Simulation summary

DFT-HSE06 predicts that the (1 1 1) facet of Pd₂Ni₆N [Fm3̄m] (8.4 Å film) (remark: doubtful: it includes the strain energy of another functional's geometry) has a surface energy of 1.71 J/m2.

DFT-HSE06 predicts that a film, in (001) orientation, of CaMgF₄ (about 8 Å thick (on the ordered crystal's own axes), with Br for the outermost F) has a calculated smallest direct gap of 5.831 eV.

GW (G0W0 from PBE) gives the (010) surface of HgZnS2 [Pmc21] (13.8 Å film) a calculated band gap of 2.11 eV.

r2SCAN+D4 gives a N atom occupying an O lattice site (site 4 of 7) in SrHgAs₂O₇ [P1̄] (1 in 28) a calculated widest gap near the Fermi level of 1.645 eV and a calculated gap between filled and empty levels of 1.645 eV.

DFT-r2SCAN predicts that the (1 1 0) facet of ScHfZnIn [P4mm] (4.5 Å film) has a surface energy of 1.41 J/m2.

mBEEF gives a neutral Ag-on-Au antisite in Pd6AuAg [P4/mmm] (32-atom cell) a density of states within about 0.4 eV of the Fermi level of 1.019 states/eV per atom.

DFT-r2SCAN predicts that Fe₄Pd₄Ni [I4/mmm] has a density of states within about 0.2 eV of the Fermi level of 0.864 states/eV per atom, a spin polarisation near the Fermi level of -71.17 % and a largest spin moment on one atom of 3.114 μB.

MACE-MPA-0 (machine-learned potential) gives InGaAsSb [P3m1] an energy of formation of -0.21 eV/atom.

MACE-MPA-0 (machine-learned potential) predicts that HfRhPtIn [I-4m2] has an elastic constant C44 of 80.40 GPa, a Poisson's ratio (Hill average) of 0.360, a longitudinal speed of sound in a polycrystal of 4.190 km/s, a transverse speed of sound in a polycrystal of 1.958 km/s and an elastic Debye temperature of 253.6 K.

DD-RSH-CAM gives a Mg atom occupying a Ga lattice site in GaNbO₄ [I4̄] (1 in 4) a calculated widest gap near the Fermi level of 6.502 eV, a calculated gap between filled and empty levels of 1.714 eV, a net spin moment of the cell of 1 μB and a largest spin moment on one atom of 0.250 μB.

PET-OMat-S+D3(BJ) (machine-learned potential) gives Ga substituting for Cd in CdZn3Te4 [P1] (1 in 4) a substitution energy of 0.55 eV.

DFT-HSE06 predicts that La2CoNiO5 [P-1] (remark: doubtful: the cells may be in different spin or electronic states, so their differences needn't come from the stated change) has an energy of mixing from La2Ni2O5 and La2Co2O5 in the C2/c structure of -2.046 meV/atom.

DFT-HSE06 gives Hf substituting for Ti in ZrTiMoIr [F-43m] (1 in 8) a density of states within about 0.4 eV of the Fermi level of 0.584 states/eV per atom.

DFT-r2SCAN gives Co2RhAg2Al5 [Amm2] a density of 6.599 g/cm³, a mean distance to the nearest neighbour of 2.520 Å, a lattice constant a of 2.784 Å, a lattice constant b of 4.118 Å, a lattice constant c of 25.09 Å and a mean distance from Ag to its 8 nearest neighbours of 2.773 Å.

r2SCAN+SOC predicts that a neutral Zr vacancy in ZrNb₂Al [P4/mmm] (32-atom cell, from the pure elements) (remark: doubtful: it includes the strain energy of another functional's geometry) has a defect formation energy of 3.09 eV.

DFT-r2SCAN predicts that a neutral Zn vacancy (site 2 of 6) in BePbZn₆S₈ [Cm] (32-atom cell) has a calculated widest gap near the Fermi level of 0.956 eV and a calculated gap between filled and empty levels of 0.000 eV.

DFT-PBEsol gives a neutral P-on-Zn antisite defect in Zn₂PBr [P4̄m2] (32-atom cell) a net spin moment of the cell of 1 μB and a largest spin moment on one atom of 0.319 μB.

DFT (LDA) gives a Rh atom occupying a Co lattice site in inverse Heusler Fe₂CoSi (1 in 8) (remark: doubtful: it includes the strain energy of another functional's geometry) a substitution energy of 0.18 eV.

DFT-r2SCAN predicts that the (1 0 0) facet of CdGeO₃ perovskite [Pnma] (10.6 Å film) (remark: doubtful: the cells may differ in a second way, such as a distortion that only some of them made, so their differences needn't come from the stated change) has a surface energy of 1.01 J/m2.

DFT (LDA) gives an atomically thin sheet of Sb₃AsS₆ [Pmc2₁] (2 layers) (remark: doubtful) an ionization energy of 5.82 eV.

PET-MAD-S 1.6 (machine-learned potential) gives Ti₃Cu₃S₈ [R3̄m] a shear modulus (Hill average) of 27.04 GPa, a Young's modulus (Hill average) of 73.81 GPa, an elastic constant C11 of 139.9 GPa, an elastic constant C12 of 62.40 GPa, an elastic constant C13 of 66.64 GPa and an elastic constant C33 of 147.5 GPa.

As measured, SiO2 (amorphous) has a mean surface energy of 0.27 J/m² (surface enthalpy). BKS (force field) predicts that the (0 0 1) facet of low cristobalite (SiO₂) (8.8 Å film) has a surface energy of 3.12 J/m2.

PET-OMat-S (machine-learned potential) predicts that Re substituting for Al in Cr2AlC MAX phase [P63/mmc] (1 in 8) has a substitution energy of 0.99 eV.

DFT-PBEsol gives a neutral Mo-on-Hf antisite defect in HfMoO₄ [I4₁/amd] (24-atom cell) a net spin moment of the cell of 10 μB and a largest spin moment on one atom of 1.402 μB.